First-principles data

GaN, Mn–F complex (Mn_Ga–F_N), charge +1, spin 5/2, about Cs symmetry, nucleus: Ga with 4 N at 1.92 to 1.96 Å, 3.08 Å from the atom with the most spin, mean of 2 alike by PBEsol on HSE06 geometries (remark: the sign means little, as η is near 1) → CQ(⁶⁹Ga) -5.07 MHz
β-Ga2O3, H–Li complex (H_i–Li_Ga), charge +1, spin 1, on the Ga site with 4 O at a mean 1.84 Å, about Cs symmetry, nucleus: Ga with 6 O at 1.93 to 2.07 Å, 2.0 Å from the atom with the most spin, mean of 2 alike by hybrid DFT (HSE06) → CQ(⁶⁹Ga) 11.0 MHz, asymmetry parameter η 0.68, spin density integrated over the atom's Voronoi cell -0.006 electrons, PAW-sphere s spin population of the atom -0.004 electrons, PAW-sphere p spin population of the atom -0.006 electrons